DFT results

Q: What does ωB97M-V//ωB97X-D3(BJ) give for the gas-phase dissociative ionization e⁻ + SnH2(NCMe) → SnH2 + MeCN⁺ + 2 e⁻ (NCMe: acetonitrile) (remark: not checked against measurements)?
A: The thermodynamic threshold (T = 0 K) is 12.45 eV.

Q: What does PBE0-D3(BJ)//ωB97X-D3(BJ) give for the gas-phase ion-pair formation e⁻ + IrCp(OH2) → IrCp⁻ + H2O⁺ + e⁻ (remark: not checked against measurements; a ground state's spin is unsure)?
A: The thermodynamic threshold (T = 0 K) is 12.18 eV.

Q: What does CCSD(T)//ωB97X-D3(BJ) give for the gas-phase dissociative electron attachment e⁻ + GaMeCl2 → GaCl2⁻ + CH3 (remark: not checked against measurements)?
A: The thermodynamic threshold (T = 0 K) is 0.16 eV.

Q: What does ωB97M-V//ωB97X-D3(BJ) give for the gas-phase dissociative ionization e⁻ + HNEt2 → NHEt + C2H5⁺ + 2 e⁻ (parent molecule: diethylamine)?
A: The thermodynamic threshold (T = 0 K) is 11.43 eV.

Q: What does CCSD(T)//ωB97X-D3(BJ) give for the gas-phase dissociative ionization e⁻ + Hmmp → CH3OCHC(CH3)2OH + H⁺ + 2 e⁻ (parent molecule: 1-methoxy-2-methyl-2-propanol)?
A: The thermodynamic threshold (T = 0 K) is 17.70 eV.

Task: estimate the B2GP-PLYP-D3(BJ)//ωB97X-D3(BJ) result for dissociative electron capture by gaseous C2H5Br to give CH3CHBr + H⁻ (parent molecule: bromoethane) (remark: not checked against measurements).
Answer: thermodynamic threshold (T = 0 K) 3.58 eV

Task: estimate the ωB97M-V//ωB97X-D3(BJ) result for the process Sn(O)H(g) + e⁻ → SnO(g) + H⁺(g) + 2e⁻ (remark: not checked against measurements).
Answer: thermodynamic threshold (T = 0 K) 14.29 eV

Q: What does PBE0-D3(BJ)//ωB97X-D3(BJ) give for gas-phase negative ion formation via e⁻ + PHBr2 → PBr2⁻ + H (remark: not checked against measurements)?
A: The thermodynamic threshold (T = 0 K) is 1.21 eV.

Q: What does ωB97M-V//ωB97X-D3(BJ) give for the gas-phase dissociative ionization e⁻ + Hdmamp → (CH3)2NCH2C(CH3)2 + OH⁺ + 2 e⁻ (parent molecule: 1-dimethylamino-2-methyl-2-propanol)?
A: The thermodynamic threshold (T = 0 K) is 17.01 eV.

Q: What does PBE0-D3(BJ)//ωB97X-D3(BJ) give for the gas-phase ion-pair formation e⁻ + MoO2(NEtMe) → MoO(NEtMe)⁺ + O⁻ + e⁻ (remark: not checked against measurements)?
A: The thermodynamic threshold (T = 0 K) is 12.16 eV.

Task: estimate the r²SCAN-D4//ωB97X-D3(BJ) result for the gas-phase ion-pair formation e⁻ + ZrCl2(NMe2) → ZrCl(NMe2)⁺ + Cl⁻ + e⁻ (remark: not checked against measurements).
Answer: thermodynamic threshold (T = 0 K) 8.01 eV

Task: estimate the CCSD(T)//ωB97X-D3(BJ) result for the gas-phase dissociative electron attachment e⁻ + SiMe3(iPr) → SiMe2(iPr)⁻ + CH3 (remark: not checked against measurements).
Answer: thermodynamic threshold (T = 0 K) 2.89 eV

Task: estimate the CCSD(T)//ωB97X-D3(BJ) result for the gas-phase dissociative electron attachment e⁻ + Ga(acac) → Ga + acac⁻ (acac: acetylacetonato) (remark: not checked against measurements).
Answer: thermodynamic threshold (T = 0 K) 1.58 eV

Q: What does ωB97M-V//ωB97X-D3(BJ) give for the gas-phase dissociative electron attachment e⁻ + InMe2(OiPr) → InMe(OiPr) + CH3⁻ (remark: not checked against measurements)?
A: The thermodynamic threshold (T = 0 K) is 2.62 eV.

Q: What does B2GP-PLYP-D3(BJ)//ωB97X-D3(BJ) give for the gas-phase dissociative ionization e⁻ + Sn(NEtMe)4 → Sn(NEtMe)3 + NEtMe⁺ (rearranged) + 2 e⁻ (remark: not checked against measurements)?
A: The thermodynamic threshold (T = 0 K) is 7.60 eV.

Q: What does r²SCAN-D4//ωB97X-D3(BJ) give for the reaction PCl2(SH)(g) + e⁻ → PCl2⁺(g) + SH(g) + 2e⁻ (remark: not checked against measurements)?
A: The thermodynamic threshold (T = 0 K) is 11.23 eV.

Q: What does ωB97M-V//ωB97X-D3(BJ) give for the gas-phase ion-pair formation e⁻ + GeMe(NMe2) → GeMe⁺ + NMe2⁻ + e⁻ (remark: not checked against measurements)?
A: The thermodynamic threshold (T = 0 K) is 9.67 eV.

Q: What does B2GP-PLYP-D3(BJ)//ωB97X-D3(BJ) give for the gas-phase ion-pair formation e⁻ + Ni(MeCp)F → Ni(MeCp)⁺ + F⁻ + e⁻ (remark: not checked against measurements; a ground state's spin is unsure)?
A: The thermodynamic threshold (T = 0 K) is 8.52 eV.

Q: What does B2GP-PLYP-D3(BJ)//ωB97X-D3(BJ) give for the gas-phase dissociative ionization e⁻ + Pt(CO)4 → Pt(CO)3 + CO⁺ + 2 e⁻ (remark: not checked against measurements)?
A: The thermodynamic threshold (T = 0 K) is 14.76 eV.

Task: estimate the ωB97M-V//ωB97X-D3(BJ) result for the gas-phase dissociative ionization e⁻ + Ru(dmbd)(CO) → Ru(CO) + dmbd⁺ + 2 e⁻ (dmbd: 2,3-dimethylbutadiene) (remark: not checked against measurements).
Answer: thermodynamic threshold (T = 0 K) 10.90 eV

Task: estimate the B2GP-PLYP-D3(BJ)//ωB97X-D3(BJ) result for the gas-phase ion-pair formation e⁻ + TiCpH → TiCp⁺ + H⁻ + e⁻ (remark: not checked against measurements).
Answer: thermodynamic threshold (T = 0 K) 8.12 eV

Q: What does B2GP-PLYP-D3(BJ)//ωB97X-D3(BJ) give for the process RuBr2(CO)2(g) + e⁻ → RuBr(CO)2(g) + Br⁺(g) + 2e⁻ (remark: not checked against measurements)?
A: The thermodynamic threshold (T = 0 K) is 14.17 eV.

Task: estimate the CCSD(T)//ωB97X-D3(BJ) result for the gas-phase dissociative electron attachment e⁻ + AsH2(NHMe) → AsH(NHMe)⁻ + H (remark: not checked against measurements).
Answer: thermodynamic threshold (T = 0 K) 2.01 eV

Q: What does B2GP-PLYP-D3(BJ)//ωB97X-D3(BJ) give for the gas-phase dissociative ionization e⁻ + nBu → C2H5⁺ + C2H4 + 2 e⁻ (parent molecule: butyl radical) (remark: not checked against measurements)?
A: The thermodynamic threshold (T = 0 K) is 8.99 eV.

Task: estimate the r²SCAN-D4//ωB97X-D3(BJ) result for the gas-phase dissociative electron attachment e⁻ + RuOBr2 → RuBr2⁻ + O (remark: not checked against measurements; a ground state's spin is unsure).
Answer: thermodynamic threshold (T = 0 K) 2.09 eV

Q: What does ωB97M-V//ωB97X-D3(BJ) give for the gas-phase dissociative electron attachment e⁻ + GeH3(SMe) → GeH2(SMe)⁻ + H (remark: not checked against measurements)?
A: The thermodynamic threshold (T = 0 K) is 1.39 eV.

Q: What does ωB97M-V//ωB97X-D3(BJ) give for the gas-phase ion-pair formation e⁻ + GaMe2(tBu) → GaMe2⁻ + tBu⁺ + e⁻ (remark: not checked against measurements)?
A: The thermodynamic threshold (T = 0 K) is 8.36 eV.

Task: estimate the PBE0-D3(BJ)//ωB97X-D3(BJ) result for the gas-phase dissociative electron attachment e⁻ + ZnMe(SiCl3) → Zn(SiCl3)⁻ + CH3 (remark: not checked against measurements).
Answer: thermodynamic threshold (T = 0 K) 0.60 eV

Task: estimate the CCSD(T)//ωB97X-D3(BJ) result for gas-phase negative ion formation via e⁻ + TaOCl → TaO⁻ + Cl (remark: not checked against measurements; a ground state's spin is unsure; lacks the spin-orbit correction).
Answer: thermodynamic threshold (T = 0 K) 3.36 eV

Task: estimate the ωB97M-V//ωB97X-D3(BJ) result for the gas-phase ion-pair formation e⁻ + IrH(chd) → Ir(chd)⁺ + H⁻ + e⁻ (chd: 1,3-cyclohexadiene) (remark: not checked against measurements).
Answer: thermodynamic threshold (T = 0 K) 9.02 eV

Task: estimate the CCSD(T)//ωB97X-D3(BJ) result for the gas-phase ion-pair formation e⁻ + SeH(SMe) → SeH⁻ + SMe⁺ + e⁻ (remark: not checked against measurements).
Answer: thermodynamic threshold (T = 0 K) 9.39 eV

Task: estimate the PBE0-D3(BJ)//ωB97X-D3(BJ) result for the gas-phase dissociative ionization e⁻ + PbH4 → PbH3 + H⁺ + 2 e⁻ (remark: not checked against measurements).
Answer: thermodynamic threshold (T = 0 K) 16.38 eV